Computed values

Task: estimate the DFT (PBEsol) result for Ta3WB3 [#160] (uniaxial strain ε = +0.75% along [0001]).
Answer: computed Eg 0.0 eV

Task: estimate the DFT (PBEsol) result for Hf2Co6B [#225] (+1.5% (001) biaxial strain, out-of-plane dimension fixed).
Answer: average DOS within approximately ±0.2 eV of the Fermi level 0.753 states/eV per atom, spin polarisation near the Fermi level -11.90 %, maximum local spin moment 0.479 μB, spin-orbit-induced magnetic anisotropy energy (positive for an easy axis) 0.004 meV/atom, Ku 0.053 MJ/m³ and μ_orb of the most magnetic element 0.019 μB